Computed values

With r2SCAN+U, we obtain for Sr2FeF7 (space group P21/c) (at 300 K) a phonon thermal conductivity of 1.6 W/(m K), a lattice contribution to thermal conductivity in the isotopically pure limit of 1.6 W/(m K), a lattice thermal conductivity at a grain size of 100 nm of 1.5 W/(m K), a lattice thermal diffusivity α$_{L}$ of 0.61 mm²/s, an isochoric volumetric heat capacity of 2.72 MJ/(m³ K) and an anharmonic linewidth/frequency (heat-capacity-weighted, %) of 5.6. With r2SCAN+rVV10, we obtain for KLaGeS$_{4}$ (space group P2$_{1}$) (T/K = 300) a phonon thermal conductivity of 0.80 W/(m K), a lattice contribution to thermal conductivity in the isotopically pure limit of 0.81 W/(m K), a lattice thermal conductivity at a grain size of 100 nm of 0.68 W/(m K), a lattice thermal diffusivity α$_{L}$ of 0.55 mm²/s, an isochoric volumetric heat capacity of 1.45 MJ/(m³ K) and an anharmonic linewidth/frequency (heat-capacity-weighted, %) of 3.7. Calculations on BaCa$_{2}$V$_{2}$O$_{8}$ (space group R-3) (T/K = 300) with r2SCAN yield a phonon thermal conductivity of 2.1 W/(m K), a lattice contribution to thermal conductivity in the isotopically pure limit of 2.2 W/(m K), a lattice thermal conductivity at a grain size of 100 nm of 1.8 W/(m K), a lattice thermal diffusivity α$_{L}$ of 0.93 mm²/s, an isochoric volumetric heat capacity of 2.32 MJ/(m³ K) and an anharmonic linewidth/frequency (heat-capacity-weighted, %) of 3.0. With r2SCAN+U, we obtain for MgCrBO4 (space group Pnma) (at 300 K) a κ$_{lat}$ (a axis) of 12 W/(m K), a κ$_{ph}$ ∥ b of 26 W/(m K) and a lattice thermal conductivity along [001] of 28 W/(m K). Calculations on BaGa$_{2}$Se$_{2}$S$_{2}$ (space group Cccm) (T/K = 600) with r2SCAN+rVV10 yield a κ$_{lat}$ (a axis) of 2.8 W/(m K), a κ$_{ph}$ ∥ b of 1.2 W/(m K) and a lattice thermal conductivity along [001] of 1.0 W/(m K). With r2SCAN+U, we obtain for post-spinel Mn$_{3}$O$_{4}$ (T/K = 300) a κ$_{lat}$ (a axis) of 4.5 W/(m K), a κ$_{ph}$ ∥ b of 3.6 W/(m K) and a lattice thermal conductivity along [001] of 4.7 W/(m K). In experiments on Mn3O4 (I41/amd), the thermal conductivity is 7.23 W/(m K) (ceramic, 310.9 K, bulk density 4.21 g/cm3, not fully dense). With r2SCAN, we obtain for BaPdV$_{2}$O$_{8}$ (space group P-3) (T/K = 600) a phonon thermal conductivity of 1.6 W/(m K), a lattice contribution to thermal conductivity in the isotopically pure limit of 1.6 W/(m K), a lattice thermal conductivity at a grain size of 100 nm of 1.4 W/(m K), a lattice thermal diffusivity α$_{L}$ of 0.59 mm²/s, an isochoric volumetric heat capacity of 2.65 MJ/(m³ K) and an anharmonic linewidth/frequency (heat-capacity-weighted, %) of 5.6. Calculations on Eu$_{2}$GeOsO$_{8}$ (space group C2) (T/K = 300) with r2SCAN yield a κ$_{lat}$ (a axis) of 4.3 W/(m K), a κ$_{ph}$ ∥ b of 3.0 W/(m K) and a lattice thermal conductivity along [001] of 4.4 W/(m K).